According to LAK on r2SCAN geometries, the nearest metal to an H on metal at an O vacancy holding one H (charge -1; with two electrons trapped on metals) in a-InGaZnO4 at a low density of 5.53 g/cm³ (remark: such values missed their lab check; a learned potential made the glass; some sites may ionize in a larger cell; some sites aren't minima in HSE06; some sites include a lasting rearrangement of the glass; most sites are probably less stable than at charge +1) has a size of the quadrupole coupling C_Q of ⁷¹Ga (mean over 14 sites where that is Ga) of 20.0 MHz, a size of the quadrupole coupling C_Q of ⁷¹Ga (lowest of 14 sites where that is Ga) of 10.9 MHz, a size of the quadrupole coupling C_Q of ⁷¹Ga (highest of 14 sites where that is Ga) of 33.6 MHz and a scatter (1σ) of the size of the quadrupole coupling C_Q of ⁷¹Ga (over 14 sites where that is Ga) of 6.2 MHz. According to LAK on r2SCAN geometries, the metal atom (of those within 4 Å) whose 1s level changes most at an O vacancy (charge +2) in amorphous In-Ga-Zn oxide (In:Ga:Zn = 1:1:2) (remark: such values missed their lab check; a learned potential made the glass; some sites aren't minima in HSE06; most sites include a lasting rearrangement of the glass) has a size of the quadrupole coupling C_Q of ⁷¹Ga (mean over 4 sites where that is Ga) of 37.7 MHz, a size of the quadrupole coupling C_Q of ⁷¹Ga (lowest of 4 sites where that is Ga) of 24.9 MHz, a size of the quadrupole coupling C_Q of ⁷¹Ga (highest of 4 sites where that is Ga) of 62.0 MHz and a scatter (1σ) of the size of the quadrupole coupling C_Q of ⁷¹Ga (over 4 sites where that is Ga) of 17.0 MHz.